First-principles data

ordered Sc0.4In0.4Al0.2N in C2/m, (100)-oriented surface, 4.6 Å thin film; MACE-MPA-0 (machine-learned potential); surface energy σ: 2.1 J m⁻²
ScFeCl6 in R3, sheet, 1 layer; HSEsol; E_vac − E_CBM: 5.8 eV